The point defect Vac(Zn)⁰ (site 1 of 3) in MgZn3S4 (P3m1, #156) (32-atom cell) was studied in DFT-PBEsol, where its mean radial displacement of the defect's first coordination shell (positive outward) equals -0.013 Å and its maximum change in position of a host atom equals 0.055 Å.